Calculated properties

* RbNa2Bi (100) (space group Pmmn), 10.9 Å slab: vdW-DF (remark: doubtful: it includes the strain energy of another functional's geometry) surface energy 0.38 J/m²
* RuRh3 (110) (space group P4/mmm), 7.5 Å slab: PBEsol surface energy 3.04 J/m²
* YOs2Si2 (100) (space group I4/mmm), 6.2 Å slab: vdW-DF3-opt1 (remark: doubtful: it includes the strain energy of another functional's geometry) surface energy 2.63 J/m²
* HfInSe2 (11-20) (space group R3m), 5.4 Å slab: r2SCAN (remark: doubtful: it includes the strain energy of another functional's geometry) surface energy 0.55 J/m²
* Ga3AlSeTe5 (010) (space group Cm), 8.3 Å slab: r²SCAN+rVV10 surface energy 0.42 J/m²
* HfMoN2 (space group Pnma), (100) surface, 5.4 Å film: BLYP (remark: doubtful: it includes the strain energy of another functional's geometry) surface energy 2.16 J/m²
* KScSe2 (11-20) (space group R-3m), 5.9 Å slab: r²SCAN+rVV10 surface energy 0.75 J/m²
* BaHAt (100) (space group P4/nmm), 11.8 Å slab: r2SCAN surface energy 0.37 J/m²
* silver antimony sulfide (AgSbS2) (space group Pnma), (100)-oriented surface, 9.3 Å slab: r2SCAN surface energy 0.37 J/m²
* Ba2BiSbO6 (space group C2/m), (010) surface, 6.0 Å film: SevenNet-0+D3(BJ) (machine-learned potential) surface energy 0.95 J/m²
* YZnSbO (100) (space group P4/nmm), 6.1 Å slab: MACE-MPA-0 (machine-learned potential) surface energy 0.71 J/m²
* PtPdTe2Se2 (space group P21/c), (010) surface, 13.0 Å film: LDA (remark: doubtful: it includes the strain energy of another functional's geometry) surface energy 0.66 J/m²